Simulation summary

LiYGa4 (space group P-6m2, #187) by GGA-PBE → density 5.51 g/cm³, energy above competing phases -37 meV/atom, cohesive energy 3.22 eV/atom, states at Fermi level 0.09 per eV per atom
tetragonal rubidium hexabromotellurate by r²SCAN+rVV10 → density 4.21 g/cm³, energy above competing phases -83 meV/atom, cohesive energy 2.64 eV/atom
MgRu2Sn (space group Fm-3m, #225) by r²SCAN → density 9.22 g/cm³, energy above competing phases 41 meV/atom, cohesive energy 4.51 eV/atom, states at Fermi level 0.84 per eV per atom
lead(II) sulfite (space group P21/m, #11) by r²SCAN+rVV10 → density 6.61 g/cm³, energy above competing phases 97 meV/atom [observed: density = 6.456 g/cm³ (scotlandite, calculated from X-ray cell)]
IrPbSn (space group F-43m, #216) by r²SCAN → density 12.50 g/cm³, cohesive energy 4.47 eV/atom, states at Fermi level 0.419 per eV per atom
nantokite (cuprous chloride) by r²SCAN+rVV10 → density 4.36 g/cm³, cohesive energy 3.30 eV/atom [observed: density = 4.14 g/cm³ (cubic, 298 K), cohesive energy = 3.16 eV per atom (heats of formation)]
TiGeAs (space group P4/nmm, #129) by r²SCAN → density 6.52 g/cm³, energy above competing phases 129 meV/atom, cohesive energy 4.39 eV/atom, states at Fermi level 0.35 per eV per atom
Ag2TeCl6 (space group P-31m, #162) by r²SCAN+rVV10 → density 4.16 g/cm³, energy above competing phases 21 meV/atom, cohesive energy 2.58 eV/atom
LuCu2InO4 (space group P-3m1, #164) by GGA-PBEsol → density 7.14 g/cm³
CoAl3O6 (space group R3, #146) by r²SCAN → density 4.60 g/cm³, energy above competing phases 24 meV/atom, cohesive energy 6.04 eV/atom
cristobalite-type BAsO4 (space group I-4) by r²SCAN → density 3.63 g/cm³, energy above competing phases -50 meV/atom, cohesive energy 5.18 eV/atom [observed: density = 3.64 g/cm³]
NaMgSbO4 (space group P1) by r²SCAN → density 4.17 g/cm³, energy above competing phases 49 meV/atom, cohesive energy 4.47 eV/atom
W3ReGeAs5 (space group Cm, #8) by r²SCAN → density 11.39 g/cm³, cohesive energy 5.06 eV/atom, states at Fermi level 0.196 per eV per atom
copper monoselenide (space group R-3m, #166) by r²SCAN → density 5.77 g/cm³, energy above competing phases 89 meV/atom, cohesive energy 3.31 eV/atom, states at Fermi level 0.83 per eV per atom [observed: CuSe (P63/mmc): cohesive energy = 603 kJ/mol (heats of formation); CuSe (klockmannite (α), P63/mmc): density = 5.99 g/cm³]
Ca2(PF6)2ClF (space group P-1, #2) by r²SCAN → density 2.94 g/cm³, energy above competing phases 5 meV/atom, cohesive energy 4.48 eV/atom
alpha-cadmium sulphate (space group Pmn21, #31) by GGA-PBE → density 4.42 g/cm³, energy above competing phases 10 meV/atom, cohesive energy 4.05 eV/atom [observed: density = 4.69 g/cm³ (rhombic)]